First-principles data

DFT-PBE predicts that Hf$_{2}$CN(010) (space group No. 12) (8.1 Å thick layer) has a surface energy σ of 3.15 J/m2.

optB88-vdW gives the (100) surface of CuSe2 (space group Pnnm) (9.9 Å film) (remark: doubtful: it includes the strain energy of another functional's geometry) a surface energy σ of 0.56 J/m2.